{"formula": "hexagonal Ti₂AlN", "sg": "No. 194", "case": "H bound to the N vacancy, H next to 6 Ti", "xc": "r2SCAN meta-GGA", "remark": "rough, from a coarse k-mesh", "relaxation volume ΔV_rel [Å3]": 0.4}
{"formula": "dried non-crystalline SiO₂ featuring exposed, strained Si sites and free OH groups at an areal density of 1.4 nm⁻²", "case": "reaction [C4H9S]* + HfCl4 → Cl* + [C4H9S]HfCl3 at a full inhibitor layer of butanethiol (bound by BuSH → C4H9S* + H*; 0.7 per nm²), 1.45 nm² cell", "xc": "rev-vdW-DF2//r2SCAN+rVV10", "remark": "not checked against measurements; one patch of a glass that a learned potential made; the slab has a lower form", "apparent barrier (transition state vs. separated reactants) [eV]": 0.63, "activation energy from the adsorbed state [eV]": 1.43, "reaction energy from the separated reactants to the adsorbed products [eV]": 0.06, "E(separated products) − E(separated reactants) [eV]": 0.67}
{"formula": "1H-MoSe₂ monolayer, free-standing, with one top-side Se point vacancy and one Sc atom", "xc": "RPBE on r2SCAN+rVV10 geometries", "remark": "not checked against measurements", "E_a for penetration of the sheet from above, from the landing site [eV]": 3.94, "energy barrier for penetration through the sheet from below, measured from the landing site [eV]": 1.27}
{"formula": "Ru(0001)-(2×2) with 0.25 ML of O in hcp sites", "case": "Si atom (in C2H6ClSi; bonded to 2 C and Cl, and to O of the surface) of reacted SiMe2Cl2 (split into C2H6ClSi (on O and Ru) and Cl (on Ru)), coverage 0.99 per nm²", "xc": "PBEsol ΔSCF on r2SCAN+rVV10 geometries", "remark": "its lab check passed, but had no case like this; other products may be lower", "Si 2p3/2 core-level binding energy (CLBE, Fermi-level reference, aligned to one measured peak) [eV]": 101.24}
{"formula": "the gas-phase dissociation TaCl5(NMe3)⁻ → TaCl4(NMe3)⁻ + Cl", "xc": "ωB97M-V//ωB97X-D3(BJ)", "remark": "not checked against measurements", "dissociation energy (T = 0 K) [eV]": 4.23}
{"formula": "the gas-phase dissociation Ge(OH)(OiPr) → Ge(OH) + OiPr", "xc": "ωB97M-V//ωB97X-D3(BJ)", "remark": "not checked against measurements", "ΔE_diss(0 K) [eV]": 4.02}
{"formula": "TaN", "sg": "P-6m2", "case": "free-standing 0.76 nm thick (10-10) film, 6 atomic layers, unlike faces with the top one Ta-terminated", "xc": "r2SCAN meta-GGA", "optimized spacing between layers 1 and 2, counted from the top surface [angstrom]": 0.858, "optimized spacing between layers 2 and 3, counted from the top surface [angstrom]": 1.686, "optimized spacing between layers 3 and 4, counted from the top surface [angstrom]": 0.850}
{"formula": "zincblende Ge₀.₅Si₀.₅", "case": "Er_Si, with the pure elements as reservoirs", "xc": "HSE06 hybrid DFT", "remark": "the guest's 4f shell is frozen; not checked against measurements", "formation energy for E_F in the middle of the band gap [eV]": 1.85, "most stable charge state with the Fermi level at midgap [e]": -1, "ΔE_f(q = -1) with the Fermi energy at the VBM [eV]": 2.39}
{"formula": "gas-phase silylation Ir(acac)(CO)2 + SiH2Cl2 → Ir(SiHCl2)(CO)2 + Hacac", "case": "Hacac: acetylacetone (enol), acac: acetylacetonate", "xc": "PBE0-D3(BJ)//ωB97X-D3(BJ)", "remark": "not checked against measurements", "TS enthalpy at 298 K relative to separated reactants (singlet pathway, step 1 of 2) [kJ/mol]": 40.7}
{"formula": "the gas-phase dissociative electron attachment e⁻ + SiF2(NH2)2 → SiF2(NH2) + NH2⁻", "xc": "B2GP-PLYP-D3(BJ)//ωB97X-D3(BJ)", "remark": "not checked against measurements", "E_th (thermochemical, 0 K) [eV]": 4.33}
{"formula": "pristine Pt(111)", "case": "C atom (in C3H9Si; bonded to 3 H and Si; one of 3 alike) of the adsorbed product of the step SiMe3(NMe2) → SiMe3* + NMe2*, coverage 0.94 per nm²", "xc": "r2SCAN+rVV10", "remark": "the program warned about the relaxation's electronic state; the product may have lower forms", "distance from C to its nearest bonded H neighbour [angstrom]": 1.09, "longest C–H bond [angstrom]": 1.10, "bond length d(C-Si) [angstrom]": 1.88, "height above the topmost non-hydrogen atom of the adsorbate-free surface [angstrom]": 3.1}
{"formula": "am-Ga₂O₃", "case": "Ga atom (bonded to 4 O; 3.34 Å from the defect) at an O vacancy holding two H (charge +2; as one H on metal and a hydroxyl; the missing O was bonded to 3 Ga; nearest metals Ga at 1.8 Å, Ga at 1.9 Å, Ga at 2.4 Å, Ga at 3.1 Å and Ga at 3.5 Å)", "xc": "LAK on r2SCAN geometries", "remark": "such values missed their lab check; a learned potential made the glass", "⁷¹Ga quadrupole coupling constant (C_Q) [MHz]": -18.0}
{"formula": "bare monoclinic-phase ZrO₂ (1̄11) substrate", "case": "Cl atom (in AlCl2; bonded to Al) of reacted AlCl3 (split into AlCl2 (on O and Zr) and Cl (on Zr)), coverage 0.75 per nm²", "xc": "r2SCAN+rVV10", "remark": "other products may be lower", "bond length d(Cl-Al) [angstrom]": 2.09, "height above the topmost non-hydrogen atom of the adsorbate-free surface [angstrom]": 3.1}
{"formula": "an adlayer of NH3 on Al-terminated Al3Ti(110)", "case": "1.4 nm² cell", "xc": "harmonic free energies on rev-vdW-DF2", "remark": "not checked against measurements; rough, and ignores reactions", "thermodynamic equilibrium coverage (T = 200 °C, p = 10 Pa NH₃) [per nm²]": 0.0, "thermodynamic equilibrium coverage (T = 300 °C, p = 10 Pa NH₃) [per nm²]": 0.0, "thermodynamic equilibrium coverage (T = 400 °C, p = 10 Pa NH₃) [per nm²]": 0.0}
{"formula": "rhombohedral Ni₂AuSn₄", "sg": "No. 166", "case": "r2SCAN structure", "xc": "r2SCAN meta-GGA", "v_F (Fermi-surface average) [×10⁵ m/s]": 8.92}
{"formula": "β-Si3N4", "sg": "P63/m", "case": "Ge on Si's site next to interstitial O, charge 0, atom: N with 1 O at 1.51 Å, 2 Si at 1.77 to 1.83 Å and 1 Ge at 1.88 Å, 1.5 Å from the defect", "xc": "HSE06 ΔSCF on r2SCAN geometries", "remark": "such values missed their lab check", "N 1s binding energy shift with respect to the corresponding site in the pristine bulk [eV]": 2.38, "N 1s binding energy minus its site-averaged value in the defect-free lattice [eV]": 2.48}
{"formula": "the gas-phase dissociative ionization e⁻ + AlH3(SMe2) → AlH2(SMe2)⁺ + H + 2 e⁻", "xc": "B2GP-PLYP-D3(BJ)//ωB97X-D3(BJ)", "remark": "not checked against measurements", "E_th (thermochemical, 0 K) [eV]": 9.01}
{"formula": "bare Cu2O(111)", "case": "ordered monolayer of the phosphonic acid C12H24F3O3P (R-PO(OH)2 → RPO3H* + H*, R = 12,12,12-trifluorododecyl, H* on a surface anion)", "xc": "BEEF-vdW on rev-vdW-DF2 geometries", "remark": "this kind of calculation missed its lab check; a non-stoichiometric surface may be more stable; at one density or more, includes a rearrangement of the surface; at one density or more, a proton has passed between the heads, so the equation gives their average form", "surface coverage giving the lowest energy per molecule, out of 2.15 and 3.23 [molecules/nm²]": 3.23}
{"formula": "amorphous InGaZnO4 of low density (5.24 g/cm³)", "case": "O atom (bonded to 1 Ga and 2 Zn at 1.88 to 2.01 Å), defect-free, quenched sample 2", "xc": "HSE06 on r2SCAN geometries", "remark": "such values missed their lab check; a learned potential made the glass", "¹⁷O QCC (C_Q) [MHz]": 3.27}
{"formula": "polar Pca2₁ HfO₂ containing Dy on 12.5% of cation sites together with compensating O-site vacancies on 3.12% of O sites", "case": "stress-free, one quasi-random Hf28Dy4O62 cell, uniform polarization reversal with oxygen crossing the cation planes, through Pbcm", "xc": "DFT (PBEsol)", "remark": "the same calculation in r2SCAN+rVV10 missed its lab check; real films switch at far lower fields", "E_c,int from the path's maximum slope, forward direction [MV/cm]": 22.7, "ideal coercive field from the steepest point of the switching energy profile, backward [MV/cm]": 29.3}
{"formula": "gaseous TeHI", "case": "name: hydridoiodotellurium", "xc": "B2GP-PLYP-D3(BJ)//ωB97X-D3(BJ)", "remark": "not checked against measurements; probably a little low, as the bonds to iodine come out too short", "EA_vert [eV]": 0.84, "negative-ion vertical detachment energy [eV]": 2.47}
{"formula": "Ta-site Ti in amorphous Ta₄N", "case": "mean over sites", "xc": "RPBE on r2SCAN geometries", "remark": "not checked against measurements; a learned potential made the glass; some hops end in hardly any well; sites were chosen for an easy hop of the host's atom", "energy barrier for hopping into an adjacent Ta vacancy [eV]": 0.60, "ΔQ relative to Ta self-diffusion (ΔE_m − E_b, vacancy mechanism, E_b > 0 for attraction) [eV]": -0.27}
{"formula": "pair of neutral S and Lu atoms in vacuum", "case": "lowest electronic state found, spin-unrestricted", "xc": "scalar-relativistic LDA", "remark": "unlike r2SCAN's", "net number of unpaired electrons at 0.25 Å": 1, "net number of unpaired electrons at 1.1 Å": 1}
{"formula": "etch reaction of GeH₂(GeH₃)-GeH₃ with N(CH₃)₄⁺/OH⁻ (germanium cluster model, Ge-Ge bond breaking, aqueous)", "case": "3 further explicit waters, etchant at 1 mol/L, its parts already together, direct path with no adduct", "xc": "B3LYP-D4/C-PCM", "remark": "this method missed its lab check; ωB97M-V's barriers for Ge and SiGe are far above those from measured etch rates", "free-energy increase ΔG at 25 °C between the two states identified by ωB97M-V as setting the barrier [kJ/mol]": 102.6}
{"formula": "α-Al₂O₃(0001) (hydroxylated, 15.3 μ-OH/nm²)", "case": "ordered monolayer of the silanetriol C4H12O3Si (O-H* + R-Si(OH)3 → O-Si(OH)2R* + H2O, R = butyl), 3.41 molecules per nm², 2 per cell", "xc": "rev-vdW-DF2", "remark": "this kind of calculation missed its lab check; such changes were mostly too negative; the silanes aren't cross-linked", "surface-dipole contribution to the work function change on coating (vacuum-level step, no band bending) [eV]": 1.61}
{"formula": "isolated slab with 3 metal-atom layers built from bulk ferroelectric Pca21 HfO₂ in the (010) orientation", "case": "polar axis c, bare", "xc": "r2SCAN+rVV10", "remark": "not checked against measurements; it may have no barrier to the lower form; only metastable", "⟨d_bond⟩ in cation layer 1 from the higher-E_vac face [angstrom]": 2.050, "⟨d_bond⟩ in cation layer 2 from the higher-E_vac face [angstrom]": 2.129, "⟨d_bond⟩ in cation layer 3 from the higher-E_vac face [angstrom]": 2.073}
{"formula": "hydrogenated amorphous Si network (H₁₂Si₁₀₈) in which 10% of the atoms are H", "case": "reaction Si-Si + NH3 → Si-NH2 + H-Si of one molecule with one Si-Si bond, at one 2.45 Å bond picked for a low product, with the attacked Si bonded to 1 H and 3 Si, and the leaving Si to 4 Si at angles of 109°, 119° and 122° to the bond, in the product", "xc": "r2SCAN+rVV10", "remark": "a learned potential made the glass", "Si(attacked)–Si(leaving) distance [angstrom]": 4.02, "distance of the molecule's nitrogen atom from the attacked silicon atom [angstrom]": 1.73, "interatomic distance between the reacting molecule's N and the migrating H [angstrom]": 4.34, "Si(leaving)–H(transferred) distance [angstrom]": 1.49}
{"formula": "Si DB backed by three Si atoms near the Si(001)/Si₂N₂O interface", "case": "1.0 Å into the Si from interface 2", "xc": "r2SCAN meta-GGA", "remark": "one site in one model; the same calculation in HSE06 failed its lab check", "U_eff = E(q+1) + E(q−1) − 2E(q) at q = 0 [eV]": 0.95}
{"formula": "amorphous In-Zn-O with In:Zn = 1:3", "case": "O atom (bonded to 1 In and 3 Zn; 3.58 Å from the defect) at interstitial H (charge -1; as H on metal; nearest metals Zn at 1.7 Å, Zn at 1.7 Å, Zn at 2.6 Å, In at 3.0 Å and Zn at 3.1 Å)", "xc": "HSE06 on r2SCAN geometries", "remark": "such values missed their lab check; a learned potential made the glass; usually not the lowest form at this charge; includes a lasting rearrangement of the glass", "¹⁷O QCC (C_Q) [MHz]": -1.94}
{"formula": "amorphous In-Ga-Zn oxide (In:Ga:Zn = 1:3:6)", "case": "In atom (neighbours O at 2.04, 2.06, 2.07 and 2.10 Å; H at 2.30 Å; nearest metal Zn at 3.21 Å; 2.3 Å from the defect) at interstitial H (charge 0; as H on metal; nearest metals Zn at 1.7 Å, In at 2.3 Å, Zn at 2.5 Å, Ga at 2.6 Å and Ga at 3.2 Å)", "xc": "LAK on r2SCAN geometries", "remark": "a learned potential made the glass; the structure isn't a minimum in HSE06; this form is never the stable one in HSE06", "s-projected atomic spin population (PAW sphere) [electrons]": -0.007, "on-site p spin magnetisation within the PAW radius [electrons]": -0.009, "l = 2 spin population in the atom's PAW augmentation sphere [electrons]": 0.002}
{"formula": "cyclic C(CH₂CH₃)CH₂CH₂CHCH adsorbed on the Co(0001) surface", "xc": "rev-vdW-DF2", "minimum bond length from adsorbed-species carbon to surface cobalt [angstrom]": 2.01, "longest C-C bond length in the adsorbate [angstrom]": 1.54}
{"formula": "amorphous In-Ga-Zn-O (In:Ga:Zn = 1:3:2)", "case": "Ga atom (neighbours O at 1.81, 1.83, 1.88 and 1.91 Å; nearest metal Zn at 2.85 Å; 4.44 Å from the defect) at an O vacancy (charge +1; the missing O was bonded to 1 Ga and 3 Zn; nearest metals Zn at 1.4 Å, Ga at 1.6 Å, Ga at 3.2 Å, Zn at 3.2 Å and Ga at 3.6 Å)", "xc": "LAK on r2SCAN geometries", "remark": "a learned potential made the glass; this form is never the stable one in HSE06", "s-projected atomic spin population (PAW sphere) [electrons]": 0.001, "on-site p spin magnetisation within the PAW radius [electrons]": 0.001, "l = 2 spin population in the atom's PAW augmentation sphere [electrons]": 0.001}